Computed values

Formula  Space group  System  Functional  Remark  Result
Na3BrF2  P-3m1  -  SOGGA11  -  softest optical mode frequency at q = 0 (negative if unstable) 67.54 cm-1
Pt₃SeS₃Te₂  P3m1  ε_biax = +2.4% in the (0001) plane  rVV10  -  softest optical mode frequency at q = 0 (negative if unstable) 30.91 cm-1
ordered Ga₀.₇₅Al₀.₂₅N  R3m  -  GFN1-xTB (tight binding)  -  softest optical mode frequency at q = 0 (negative if unstable) 74.48 cm-1
baddeleyite-type NbNO  P21/c  +1.5% biaxial strain in the (010) plane  r2SCAN  -  softest optical mode frequency at q = 0 (negative if unstable) 153.2 cm-1; average high-frequency dielectric constant 9.318; n_∞ (orientational average) 3.053
Pt₂AuAg₃  P4/mmm  at p = 3 GPa  PBEsol  -  softest optical mode frequency at q = 0 (negative if unstable) 50.40 cm-1
Sr₆Ag₃AlSn₂  C2  uniaxial strain ε = -1% along [001]  r2SCAN  -  softest optical mode frequency at q = 0 (negative if unstable) -25.71 cm-1
BaAg2GeSSe3  P1  +2% uniaxial strain along [100]  PET-OMat-S (machine-learned potential)  -  softest optical mode frequency at q = 0 (negative if unstable) 34.04 cm-1
Cu₃As₂O₈  P1̄  -  MACE-MPA-0 (machine-learned potential)  not the ground state  softest optical mode frequency at q = 0 (negative if unstable) 79.05 cm-1